* ordered Mg0.5Zn0.5Te(11-20) [R3m, #160], outermost layer MgZnTe2, subsurface MgZnTe2, from the bulk band edges: r2SCAN+rVV10 IP 5.68 eV
* VNb6Rb2Cl18(01-12) [R-3, #148], outermost layer Rb, subsurface Cl, from the bulk band edges: r2SCAN+U IP 4.44 eV
* Ba2FeO4 [P21/c], (010) surface, ending in BaO over BaO, from the bulk band edges: r2SCAN+U IP 3.83 eV
* ordered Mg0.25Hg0.75Te(100) [Pmn21, #31], outermost layer MgHgTe2, subsurface Hg2Te2, from the bulk band edges: r2SCAN+rVV10 IP 5.19 eV
* DyK3As2S8(010) [C2/c, #15], outermost layer half a layer of K, subsurface KS2, from the bulk band edges: HSE (remark: 4f levels left out) IP 5.21 eV
* spinel ZnGa2O4 [Fd-3m], (110) surface, ending in half a plane of O over half a plane of Ga, half a plane of O and ZnGaO2, from the bulk band edges: HSE IP 8.51 eV
* ordered ZnSiAs1.5P0.5(11-1) [C2, #5], outermost layer SiAs, subsurface ZnAs, from the bulk band edges: r²SCAN IP 5.30 eV
* orthorhombic barium pyrophosphate(001), outermost layer Ba, subsurface 2 O, from the bulk band edges: r²SCAN IP 5.71 eV